Q: What does r2SCAN+rVV10 give for Na2ThPuSe4 [P2/m]?
A: The largest spin moment within a sphere is 5.17 μB.

Task: estimate the r2SCAN result for orthorhombic In2ZrSc [Pmmm].
Answer: largest spin moment within a sphere 0.44 μB

Task: estimate the r2SCAN+U+rVV10 result for monoclinic TiHfI6 [C2/m].
Answer: largest spin moment within a sphere 1.52 μB

Task: estimate the r2SCAN+U result for rhombohedral FeBiF6 [R-3].
Answer: largest spin moment within a sphere 4.10 μB

Q: What does r2SCAN+U give for monoclinic CoZnCuF6 [C2/c]?
A: The largest spin moment within a sphere is 2.61 μB and the best other order less best altermagnet is -65 meV per magnetic atom.

Q: What does r2SCAN+rVV10 give for ZnMnGa4Se8 [C2]?
A: The largest spin moment within a sphere is 4.25 μB.

Q: What does r2SCAN give for tetragonal In5Ti2 [P4/mbm]?
A: The largest spin moment within a sphere is 0.81 μB, the mean spin splitting in the top 1 eV of filled states is 0.040 eV, the mean spin splitting in the bottom 1 eV of empty states is 0.042 eV, the largest spin polarisation of a current is 11 % and the best other order less best altermagnet is 5.5 meV per magnetic atom.

Q: What does r2SCAN give for tetragonal AlSc2Y6 [P4_2/mnm]?
A: The largest spin moment within a sphere is 0.54 μB, the mean spin splitting in the top 1 eV of filled states is 0.026 eV, the mean spin splitting in the bottom 1 eV of empty states is 0.023 eV, the largest spin polarisation of a current is 13 % and the best other order less best altermagnet is 11 meV per magnetic atom.

Q: What does r2SCAN+U give for monoclinic CuNaPO4 [P2_1/c]?
A: The largest spin moment within a sphere is 0.77 μB, the mean spin splitting in the top 1 eV of filled states is 0.027 eV, the mean spin splitting in the bottom 1 eV of empty states is 0.007 eV and the best other order less best altermagnet is 0.5 meV per magnetic atom.

Q: What does r2SCAN+U give for triclinic VPdF6 [P-1]?
A: The largest spin moment within a sphere is 1.41 μB.

Task: estimate the r2SCAN result for tetragonal Pd3Cr [I4/mmm].
Answer: largest spin moment within a sphere 3.39 μB

Q: What does r2SCAN give for tetragonal Zn4Rh5Co [P4/mmm]?
A: The largest spin moment within a sphere is 2.46 μB.